Within r2SCAN, Li3B2I (P63/mmc, No. 194) is found to have a density of 2.11 g/cm³, an atomisation energy per atom of 3.33 eV atom⁻¹ and a N(EF) of 0.21 per eV per atom. ThLiCs2Br6 (R-3m, No. 166) was studied in r2SCAN+rVV10, where its density equals 4.71 g/cm³, its decomposition energy ΔEd (compound minus competing phases) equals 106 meV atom⁻¹ and its atomisation energy per atom equals 3.70 eV atom⁻¹. AlNaKF5 (P4/mmm, No. 123) was studied in r2SCAN+rVV10, where its density equals 2.67 g/cm³, its decomposition energy ΔEd (compound minus competing phases) equals 97 meV atom⁻¹ and its atomisation energy per atom equals 4.75 eV atom⁻¹. Within PBE, Hg3Cs2I8 (Cm, No. 8) is found to have a density of 4.57 g/cm³, a decomposition energy ΔEd (compound minus competing phases) of -10 meV atom⁻¹ and an atomisation energy per atom of 1.69 eV atom⁻¹. Experimentally, it has a density of 5.14 g/cm³ (single crystal). Within r2SCAN, MoSrBa2O6 (I4/m, No. 87) is found to have a density of 5.85 g/cm³, a decomposition energy ΔEd (compound minus competing phases) of -14 meV atom⁻¹ and an atomisation energy per atom of 5.72 eV atom⁻¹. VScO3 (Cc, No. 9) was studied in r2SCAN+U+rVV10, where its density equals 4.43 g/cm³ and its decomposition energy ΔEd (compound minus competing phases) equals 28 meV atom⁻¹. MoZnN2 (P63mc, No. 186) was studied in r2SCAN, where its density equals 7.49 g/cm³, its decomposition energy ΔEd (compound minus competing phases) equals 8 meV atom⁻¹ and its atomisation energy per atom equals 4.60 eV atom⁻¹. Within r2SCAN, CuSrSb (P63/mmc, No. 194) is found to have a density of 5.79 g/cm³, a decomposition energy ΔEd (compound minus competing phases) of -55 meV atom⁻¹ and an atomisation energy per atom of 3.58 eV atom⁻¹. Within r2SCAN+U, RbMgFeF6 (Ima2) is found to have a density of 3.38 g/cm³ and a decomposition energy ΔEd (compound minus competing phases) of 1 meV atom⁻¹. Within r2SCAN+rVV10, CoO2 (cobalt dioxide) (P-31m, No. 162) is found to have a density of 6.07 g/cm³, a decomposition energy ΔEd (compound minus competing phases) of 44 meV atom⁻¹, an atomisation energy per atom of 4.69 eV atom⁻¹ and a N(EF) of 0.08 per eV per atom. Within r2SCAN+rVV10, NbSiSe4Br4 (P-1, No. 2) is found to have a density of 4.17 g/cm³, a decomposition energy ΔEd (compound minus competing phases) of 38 meV atom⁻¹ and an atomisation energy per atom of 3.56 eV atom⁻¹. Within r2SCAN+U, FeCdF5 (Immm, No. 71) is found to have a density of 4.30 g/cm³ and a decomposition energy ΔEd (compound minus competing phases) of 41 meV atom⁻¹. Within r2SCAN, W2NiP3 (C2/m) is found to have a density of 10.26 g/cm³, a decomposition energy ΔEd (compound minus competing phases) of 45 meV atom⁻¹, an atomisation energy per atom of 5.56 eV atom⁻¹ and a N(EF) of 0.37 per eV per atom. Within r2SCAN+rVV10, TiMnRu4Sb2 (P4/mmm) is found to have a density of 10.36 g/cm³, an atomisation energy per atom of 5.51 eV atom⁻¹ and a N(EF) of 0.214 per eV per atom. LiMgVO4 (Cmcm) was studied in r2SCAN+rVV10, where its density equals 3.27 g/cm³, its decomposition energy ΔEd (compound minus competing phases) equals -5 meV atom⁻¹ and its atomisation energy per atom equals 5.59 eV atom⁻¹. Within PBE, AuUSi (P-6m2, No. 187) is found to have a density of 12.39 g/cm³, a decomposition energy ΔEd (compound minus competing phases) of 101 meV atom⁻¹, an atomisation energy per atom of 4.87 eV atom⁻¹ and a N(EF) of 1.90 per eV per atom. Within PBE, W3Ti2SiC4 (P63/mmc, No. 194) (spin polarization neglected) is found to have a density of 10.68 g/cm³, an atomisation energy per atom of 7.54 eV atom⁻¹ and a N(EF) of 0.40 per eV per atom. PdCaF4 (I4/mcm, No. 140) was studied in r2SCAN+rVV10, where its density equals 4.66 g/cm³, its decomposition energy ΔEd (compound minus competing phases) equals 12 meV atom⁻¹ and its atomisation energy per atom equals 4.55 eV atom⁻¹. Experimentally, it has a density of 4.59 g/cm³ (KBrF4 type, pycnometry). Within r2SCAN, K3P7 (R3m, No. 160) is found to have a density of 1.83 g/cm³, a decomposition energy ΔEd (compound minus competing phases) of 44 meV atom⁻¹ and an atomisation energy per atom of 3.09 eV atom⁻¹. Pd2HgS3 (P-3m1, No. 164) was studied in r2SCAN, where its density equals 7.40 g/cm³, its decomposition energy ΔEd (compound minus competing phases) equals 31 meV atom⁻¹, its atomisation energy per atom equals 3.28 eV atom⁻¹ and its N(EF) equals 0.13 per eV per atom. Within r2SCAN+rVV10, SnTl4Te3 (I4/mcm, No. 140) is found to have a density of 8.63 g/cm³, a decomposition energy ΔEd (compound minus competing phases) of 0 meV atom⁻¹ and an atomisation energy per atom of 2.88 eV atom⁻¹. When it is measured, the density is 8.65 g/cm³ (tetragonal, calculated from lattice parameters, X-ray density). Pt2Th (Pnma, No. 62) was studied in PBE, where its density equals 16.09 g/cm³, its decomposition energy ΔEd (compound minus competing phases) equals 117 meV atom⁻¹, its atomisation energy per atom equals 6.90 eV atom⁻¹ and its N(EF) equals 0.47 per eV per atom. Within PBE, RuLu6Te2 (P-62m, No. 189) is found to have a density of 10.25 g/cm³, a decomposition energy ΔEd (compound minus competing phases) of -11 meV atom⁻¹, an atomisation energy per atom of 4.75 eV atom⁻¹ and a N(EF) of 0.78 per eV per atom. PdAg2Br3Cl3 (P31m, No. 157) was studied in r2SCAN, where its density equals 5.18 g/cm³, its decomposition energy ΔEd (compound minus competing phases) equals 27 meV atom⁻¹ and its atomisation energy per atom equals 2.45 eV atom⁻¹. Within r2SCAN+rVV10, LiF (Amm2) is found to have a density of 2.30 g/cm³, a decomposition energy ΔEd (compound minus competing phases) of 60 meV atom⁻¹ and an atomisation energy per atom of 4.40 eV atom⁻¹. In experiments on LiF (Fm-3m), the cohesive energy is 849 kJ/mol (enthalpy of atomization). In experiments on LiF (phase not stated), the density is 2.64 g/cm³ (single crystal, 4 K). Within PBE, Cu3NbS4 (copper niobium sulfide) (P-42m, No. 111) is found to have a density of 4.37 g/cm³, a decomposition energy ΔEd (compound minus competing phases) of 106 meV atom⁻¹ and an atomisation energy per atom of 4.24 eV atom⁻¹. CaNi(CN)2 (P63/mmc) was studied in r2SCAN+rVV10, where its density equals 2.65 g/cm³, its decomposition energy ΔEd (compound minus competing phases) equals 432 meV atom⁻¹, its atomisation energy per atom equals 5.63 eV atom⁻¹ and its N(EF) equals 0.11 per eV per atom. MnF4 (manganese tetrafluoride) (Fdd2, No. 43) was studied in r2SCAN+rVV10, where its density equals 3.53 g/cm³ and its atomisation energy per atom equals 3.90 eV atom⁻¹. Within PBE, Ni2MnMg (Fm-3m, No. 225) is found to have a density of 6.27 g/cm³, a decomposition energy ΔEd (compound minus competing phases) of 86 meV atom⁻¹, an atomisation energy per atom of 3.82 eV atom⁻¹ and a N(EF) of 0.70 per eV per atom. RhRuEuP2 (I-4m2, No. 119) was studied in r2SCAN, where its density equals 7.83 g/cm³, its decomposition energy ΔEd (compound minus competing phases) equals 13 meV atom⁻¹, its atomisation energy per atom equals 5.25 eV atom⁻¹ and its N(EF) equals 0.46 per eV per atom. Within r2SCAN+U, Mn2TeO6 (P21/c, No. 14) is found to have a density of 5.71 g/cm³ and a decomposition energy ΔEd (compound minus competing phases) of 6 meV atom⁻¹. Experiment gives Mn2TeO6 (trirutile, P42/mnm) a density of 5.72 g/cm³ (powder, X-ray density). Within r2SCAN+rVV10, K2(HF)4F2·H2O (C2, No. 5) is found to have a density of 1.93 g/cm³ and an atomisation energy per atom of 3.56 eV atom⁻¹.